Within PBEsol+SOC, the (110) surface of TiTa2 (I4/mmm) (13.9 Å film) is found to have a surface energy of 2.3 J/m².
the strontium tantalum niobium oxide Sr$_2$TaNbO$_6$ (P4/mmm, #123) was studied in OFR2, where its density of states within about 0.4 eV of the Fermi level equals 0.231 states/eV per atom.
Al at the Cd position (Al$_\text{Cd}$) in Ba-Cd compound Ba$_2$Cd (I4/mmm, #139) (1/9 substitution) was studied in PET-OMat-S (machine-learned potential), where its substitution energy equals 0.4 eV.
Within HSE06+D3(BJ), NbS2 (Cm) is found to have a volume of 18 Å³ per atom.
Ca at the Te position (Ca$_\text{Te}$) in alpha-TeO$_2$ (P4$_1$2$_1$2, #92) (1/8 substitution) was studied in rev-vdW-DF2 (remark: doubtful: it includes the strain energy of another functional's geometry), where its substitution energy equals -3.5 eV.
Ti at the In position (Ti$_\text{In}$) (site 3 of 7) in In$_7$AlP$_2$Sb$_6$ (Pm, #6) (1/14 substitution) was studied in r2SCAN, where its lattice constant a equals 8.939 Å, its lattice constant b equals 4.466 Å, its lattice constant c equals 12.70 Å, its mean distance from the doped site to its 4 nearest neighbours equals 2.684 Å and its change in volume per atom equals -0.820 %.
The (11$\bar{2}$0) surface of lead cadmium tin sulfide Pb$_2$CdSn$_2$S$_5$ (R$\bar{3}$m, #166) (thickness t = 4.1 Å) was studied in LDA, where its ionization potential equals 5.0 eV.
Within PBEsol, the Sc-Fe-In compound Sc$_2$FeIn (P4/mmm, #123) is found to have a volume of 18 Å³ per atom.
Ti3Sn6S6P2Se10 (Cm) (far pair) was studied in HSE06+D3(BJ), where its density of states within about 0.4 eV of the Fermi level equals 0.096 states/eV per atom.
A neutral Y vacancy (V$_\text{Y}$) in Mg-Y-Ag-Zn compound Mg$_3$Y$_3$AgZn$_2$ (P31m, #157) (supercell of 27 atoms) was studied in r2SCAN, where its density of states within about 0.4 eV of the Fermi level equals 0.764 states/eV per atom.
Within N12, GeS$_2$ (Fdd2, #43) is found to have a computed widest gap near the Fermi level of 2.497 eV and a computed gap between filled and empty levels of 2.497 eV. When GeS2 (phase not stated) is measured, the band gap is 3.4 eV.
The (001) surface of Mn-Ni-Zn compound Mn$_2$Ni$_4$Zn$_3$ (C2/m, #12) (thickness t = 7.4 Å) was studied in HISS, where its computed band gap equals 0.0 eV.